DFT results

r²SCAN+rVV10 run on orthorhombic SnCdSCl2 (Cmcm, No. 63) finished: volume = 25 Å³/atom